Mg2P2Se6 (space group R-3, no. 148) by r²SCAN+rVV10 => density 4.06 g/cm³, energy above competing phases -94 meV/atom, cohesive energy 3.42 eV/atom
AsCuSiZr (space group P4/nmm, no. 129) by the RPA on the volume (on r²SCAN's orbitals) => volume by the RPA 16.17 Å³ per atom
HgPdTi6 (space group Pm-3, no. 200) by DFT-r2SCAN => volume 16.7 Å³ per atom
Ba3Si6O12N2 (space group P-3) by r²SCAN+rVV10 => formation energy -2.98 eV per atom
Ni2O4Zn (space group I4_1/a, no. 88) by r²SCAN+U => density 5.95 g/cm³, energy above competing phases -20 meV/atom
Au4CdPd4 (space group I4/mmm, no. 139) by DFT-r2SCAN => shear modulus 40 GPa, Young's modulus 111 GPa
Mn3Ta (space group Fm-3m, no. 225) by DFT-r2SCAN => density 9.63 g/cm³, energy above competing phases 134 meV/atom, cohesive energy 4.34 eV/atom, states at Fermi level 0.79 per eV per atom
paracostibite (CoSSb) by DFT-r2SCAN => bulk modulus 122 GPa
alpha-HIO3 by DFT-r2SCAN => bulk modulus 22 GPa
B6Fe5 (space group Cmmm, no. 65) by PBEsol+DMFT at 600 K with a fixed double counting, paramagnetic => paramagnet's gap by DMFT 0.0 eV, mass enhancement by DMFT 2.65, electronic heat capacity coefficient γ by DMFT, per formula unit 97.7 mJ/(mol K²), largest instantaneous local moment along one axis by DMFT 1.91 μB, paramagnet's largest lasting local moment along one axis by DMFT 0.98 μB
CuGa2LaPd (space group P4/nmm, no. 129) by DFT-r2SCAN => volume 19.1 Å³ per atom
(10-10) GdInO3 surface (space group P6_3cm, no. 185) by DFT-r2SCAN => surface energy 1.18 J/m²